First-principles data

1. low-density a-InGaZnO4 (ρ = 4.75 g/cm³), O atom (bonded to 1 Ga and 2 Zn; 2.66 Å from the defect) at an O vacancy holding one H (charge +1; as H on metal; the missing O was bonded to 1 In and 3 Zn; nearest metals Zn at 1.9 Å, In at 1.9 Å, Zn at 2.0 Å, Zn at 3.1 Å and Zn at 3.2 Å): HSE06 on r2SCAN geometries (remark: such values missed their lab check; a learned potential made the glass) ¹⁷O quadrupole coupling C_Q (eQV_zz/h) 5.55 MHz